DFT results

Ti5Rh3 [Im-3m], neutral Rh vacancy, 32-atom cell / DFT (r2SCAN) / density of states within about 0.4 eV of the Fermi level: 1.040 states/eV per atom
monoclinic SnPt₃S₂Se₆ [Pm], freestanding sheet, 1 layer / HSE06+D3 (remark: doubtful) / electron affinity: 4.45 eV
monoclinic MnFe₂Ni₃ [C2/m], (100) slab, 11.1 Å film / DFT (PBEsol) (remark: doubtful) / work function: 4.44 eV
tetragonal TiPtAuCu [I4̄m2] / DFT (PBEsol) / bulk modulus: 204 GPa
HfZrCoAs [P21/m], (100) surface, 9.9 Å film / DFT (r2SCAN) / work function: 4.03 eV
tetragonal Ti₂In₅ [P4/mbm] / SCAN+rVV10 / density of states within about 0.4 eV of the Fermi level: 0.616 states/eV per atom
monoclinic Sr₃Zn₂Sn₄ [C2/m], (010) slab, 9.3 Å film / hybrid DFT (HSE06) / density of states within about 0.2 eV of the Fermi level: 0.365 states/eV per atom
YRhGa [Pnma], neutral Rh vacancy, 24-atom cell, from the pure elements / DFT (PBEsol) / formation energy: 1.94 eV
Sc₂Bi₂Sb₂Te₉, neutral antisite Sb on the Te sublattice (site 8 of 9) in a sheet, 30-atom cell, from the pure elements / hybrid DFT (HSE06) (remark: doubtful: it includes the strain energy of another functional's geometry) / formation energy: 1.13 eV
hexagonal Mn₅Si [P6̄2m], (101̄0) slab, 7.3 Å film / PET-OMat-S (machine-learned potential) / surface energy: 2.66 J/m2
rhombohedral SrLaTeSe [R3m], neutral vacant Se site, 28-atom cell / hybrid DFT (HSE06) / density of states within about 0.4 eV of the Fermi level: 0.400 states/eV per atom
tetragonal Cs₂MoOF₅ [I4mm], (100) slab, 6.4 Å film / hybrid DFT (HSE06) / magnetic moment: 0.11 μB/atom
orthorhombic In₂Te [Cmcm], (100) slab, 6.5 Å film / DFT (LDA) / work function: 4.38 eV
tetragonal Hf₂Ge [I4/mcm] / rMS-RPBEl / density of states within about 0.4 eV of the Fermi level: 0.463 states/eV per atom
HfNi2Si3 [C2/m], neutral Hf interstitial, 48-atom cell / vdW-DF3-opt2 / density of states within about 0.4 eV of the Fermi level: 0.427 states/eV per atom
hexagonal Mg₃YZn₃ [P6₃/m], (0001) slab, 11.4 Å film / N12-SX / computed band gap: 0.00 eV
rhombohedral AuCoS₂ [R3̄m], (101̄0) slab, 3.8 Å film / DFT (r2SCAN) (remark: doubtful) / work function: 5.64 eV
tetragonal ZrNiGe [P4/nmm], (100) slab, 13.3 Å film / rev-vdW-DF2 / density of states within about 0.2 eV of the Fermi level: 0.761 states/eV per atom
RuPSe [P21/c], (010) surface, 11.8 Å film / r²SCAN+D3(BJ)-ATM / ionization potential: 4.88 eV
Nb5Sn [Cmmm], (100) surface, 9.2 Å film / EV93 / work function: 4.06 eV
hexagonal Zr₃Rh₂PdAl₃ [P6̄2m], (101̄0) slab, 12.3 Å film / DFT (r2SCAN) / mean distance to the nearest neighbour: 2.633 Å / distance between the film's outermost nuclei: 10.78 Å / shortest distance between two atoms: 2.539 Å
monoclinic ordered Hf₀.₈Zr₀.₂Se₂ [C2/m] / r²SCAN+D3(BJ) (remark: doubtful) / electron effective mass: 0.50 m_e
hexagonal Mn₃Sn [P6₃/mmc], (0001) slab, 6.4 Å film / DFT (PBEsol) / magnetic moment: 1.44 μB/atom
cubic Mn₄Rh₈AlSi₃ [Pm3̄m] / DFT (PBEsol) / formation energy: -0.62 eV/atom
tetragonal HfZr₂C₃ [I4/mmm], (110) slab, 9.3 Å film / DFT (r2SCAN) / mean distance to the nearest neighbour: 2.289 Å / distance between the film's outermost nuclei: 7.003 Å / shortest distance between two atoms: 2.224 Å
hexagonal CdSnS₂ [P6₃mc], (112̄0) slab, 6.0 Å film / HISS / ionization potential: 5.74 eV
orthorhombic YTaN₂O [Pnma] / DFT (PBEsol) / electron effective mass: 0.30 m_e
Pb2MgGeSe4 [Pmm2] / LMBJ / computed band gap: 0.65 eV
orthorhombic TaPd₂ [Immm] / DFT (r2SCAN) / density of states within about 0.4 eV of the Fermi level: 0.557 states/eV per atom
monoclinic MoPdSe₄ [P2₁/c] / DFT (r2SCAN) / computed band gap: 0.00 eV
quadruple perovskite AgCu₃V₄O₁₂, neutral antisite vanadium on the Cu sublattice, 40-atom cell / hybrid DFT (HSE06) / net spin moment of the cell: 4 μB / largest spin moment on one atom: 0.951 μB
monoclinic Sn₂GeSi₁₁ [Cm], In replacing Sn (site 1 of 2), 1 in 6 / r²SCAN+rVV10 (remark: doubtful) / net spin moment of the cell: 0.336 μB / largest spin moment on one atom: 0.032 μB